Computed values

[DFT-PBEsol] single Mn adatom on Ti(0001) with both in-plane lattice constants reduced by 3% (remark: the adatom is metastable, as it's lower once it enters or rearranges the surface; probably depends on the cell's size; functionals disagree on its spin; the clean slab's structure differs between functionals): nearest-neighbor Ti distance at the lowest-energy site = 2.23 angstrom, height above the topmost atom of the clean surface at the most stable adsorption site = 1.06 angstrom, absolute value of the Hirshfeld-projected spin moment on the adatom, most stable site = 0.00 μB